low-density non-crystalline InGaZnO4 (mass density 5.53 g/cm³), O atom (bonded to 1 Ga and 2 Zn; to 1 Ga and 3 Zn without the defect; 2.57 Å from the defect) at an O vacancy (charge +2; the missing O was bonded to 2 In and 1 Ga; nearest metals In at 2.5 Å, Ga at 3.0 Å, In at 3.0 Å, Zn at 3.1 Å and In at 3.3 Å); DFT (r2SCAN) (remark: not checked against measurements; a learned potential made the glass; without the cell's charged background, about 0.2 eV higher per unit of positive charge; with the core hole its sign may differ); initial-state O 1s binding-energy shift (relative to its element's mean in the defect-free film): -0.39 eV; initial-state O 1s binding-energy shift (relative to the same atom without the defect): -0.54 eV